Formula  Symmetry  Method  Result
YAgZn3  Cmcm  r2SCAN  distance between the nearest silver and zinc atoms 2.51 Å; d_NN(Zn–Zn) 2.52 Å; distance between the nearest yttrium and zinc atoms 3.08 Å
Ag(HF2)F3  P-1  r2SCAN+rVV10  distance between the nearest hydrogen and fluorine atoms 1.14 Å; distance between the nearest silver and fluorine atoms 1.88 Å
Ag₉ZnGa₂  P4/mmm  r2SCAN  d_NN(Ag–Ag) 2.86 Å; distance between the nearest silver and zinc atoms 2.86 Å; distance between the nearest silver and gallium atoms 2.87 Å
La2IrPdGe4  Amm2  r2SCAN  distance between the nearest iridium and germanium atoms 2.42 Å; distance between the nearest palladium and germanium atoms 2.47 Å; distance between the nearest lanthanum and germanium atoms 3.27 Å